r2SCAN meta-GGA gives a Si(C) center in rock-salt titanium carbide (Fm-3m) (1 in 27) a substitution energy of 3.51 eV.

r2SCAN meta-GGA gives a neutral V(Mg) center (site 2 of 2) in monoclinic Cd3Mg2Se6Zn (Cm) (36-atom cell) an average outward breathing displacement of the defect's nearest neighbours of -0.070 Å and a largest atomic shift in the host crystal of 0.110 Å.

HSE06 hybrid DFT predicts that the (001) surface plane of monoclinic FeGaSc4 (C2/c) (10.6 Å film) has a calculated band gap of 0.00 eV.

r2SCAN meta-GGA gives an Au(Pt) center (site 1 of 3) in rhombohedral Pt4Yb3 (R-3) (1 in 16) (remark: doubtful) a substitution energy of 0.35 eV.

DFT (PBEsol) predicts that the (100) surface plane of tetragonal IrLaPRhSn (P4/nmm) (8.2 Å film) has an electronic density of states near the Fermi level (within about 0.2 eV) of 0.635 states/eV per atom.

HSE06 hybrid DFT predicts that orthorhombic Cu5PdY6 (Cmmm) (remark: doubtful: it includes the strain energy of another functional's geometry) has a formation energy of -0.38 eV per atom.

MS-PBEl gives a neutral V(In) center (site 3 of 4) in triclinic In4P3Sb (P1) (32-atom cell, from the pure elements) (remark: doubtful: it includes the strain energy of another functional's geometry) a formation energy of 2.24 eV.

HISS predicts that the (100) surface plane of tetragonal MgRh2Ta (I4/mmm) (6.3 Å film) has a calculated band gap of 0.00 eV.

DFT (PBEsol) predicts that TiTa2Se4 (C2/m) has a net spin moment of 0.15 μB/atom.

r2SCAN meta-GGA predicts that a neutral Au(Pd) center (site 2 of 5) in tetragonal AuNbPd14 (P4/mmm) (32-atom cell) has an average outward breathing displacement of the defect's nearest neighbours of 0.018 Å and a largest atomic shift in the host crystal of 0.022 Å.

BLYP gives the (110) surface plane of cubic AlNbNiRu (F-43m) (8.6 Å film) (remark: doubtful: it includes the strain energy of another functional's geometry) a γ_surf of 1.39 J m-2.

DFT (PBEsol) gives the (001) surface plane of monoclinic Co4FeNi8 (C2/m) (10.1 Å film) an average nearest-neighbor distance of 2.391 Å, a slab thickness between the outermost nuclei of 9.032 Å and a shortest interatomic distance of 2.339 Å.

vdW-DF2 gives a neutral V(Cu) center (site 2 of 2) in orthorhombic Cu3Si (tricopper silicide) (Pmmn) (32-atom cell, Si-rich) (remark: doubtful: it includes the strain energy of another functional's geometry) a formation energy of -0.22 eV.

MS-PBEl gives a P(Te) center (next to 1 Ca and 5 La) in tetragonal CaLa4Te5 (I4/m) (1 in 15) an electronic density of states near the Fermi level (within about 0.4 eV) of 0.532 states/eV per atom.

HSE06 hybrid DFT predicts that a neutral Al vacancy in Ba2PdCuAl6 (R-3m) (40-atom cell) has an electronic density of states near the Fermi level (within about 0.4 eV) of 0.271 states/eV per atom.

When bulk InSb (zincblende, F-43m) is measured, the band gap is 0.17 eV (300 K). r2SCAN+rVV10 predicts that the (110) surface plane of super-Cmcm indium antimonide (4.3 Å film) has a calculated band gap of 0.00 eV.